Simulation summary

At the DFT (PBEsol) level, Cu5Al3 in Cmmm shows an average DOS within approximately ±0.2 eV of the Fermi level of 0.228 states/eV per atom. At the r2SCAN meta-GGA level, CaLa₂Ga₃ in P4/mmm (-1.2% uniaxial strain along [001]) shows an average volume per atom of 26.0 Å³/atom.